Computed values

monoclinic MgPb₂Br₅Cl [No. 8] by SCAN+rVV10 (remark: doubtful: it includes the strain energy of another functional's geometry) -> formation energy per atom -1.4 eV/atom
monoclinic ordered BeZnTe₀.₅Se₁.₅ [No. 6], +1% (100) biaxial strain by PET-MAD-S 1.6 (machine-learned potential) -> mean atomic volume 22 A^3/atom
LaRhAsO [P4/nmm] by PBEsol -> lowest q = 0 optical phonon frequency ν_opt (minus sign if imaginary) 66.67 1/cm, phonon resistivity ρph perpendicular to c at T = 300 K 39.40 uOhm cm, phonon-limited resistivity along the c axis at 300 K 5228 uOhm cm, dimensionless electron–phonon coupling λel-ph 0.466, electronic mean free path at T = 300 K 3.778 nm
orthorhombic ordered Si₀.₇₅Ge₀.₂₅SSe [No. 44] by rev-vdW-DF2 -> me* 0.31 m₀
tetragonal RuCu [No. 99] by PBEsol (remark: without LO-TO splitting) -> ω_max(Γ) 266 1/cm
monoclinic NbIr [No. 11] by LDA -> formation energy per atom -0.5 eV/atom
monoclinic In₃Al₃P₅Bi [No. 8] by HSE06 -> calculated Eg 1.1 eV
Ti2GaN [R-3m], at 10 GPa by HSE06 (remark: without LO-TO splitting) -> ω_max(Γ) 655 1/cm
MAX-phase Zr₂InN, +1% (11-20) biaxial strain by PBEsol -> near-Fermi-level density of states (DOS, window half-width ≈ 0.2 eV) 0.411 states/eV per atom, strain energy Es 2.906 meV atom⁻¹, direction-averaged in-plane stress σip (positive for tension) 2.729 GPa
AuAl2S3I [Cm] by r2SCAN -> avg. NN distance at the Au site (4 neighbors) 2.616 Å
orthorhombic Ga₄AlP₂N₂Sb [No. 44] by PET-MAD-S 1.6 (machine-learned potential) -> mean atomic volume 17 A^3/atom
La3AuCu2 [P4/mmm], on the lattice of La3AuZn2 by HSE06 (remark: doubtful) -> near-Fermi-level density of states (DOS, window half-width ≈ 0.2 eV) 0.709 states/eV per atom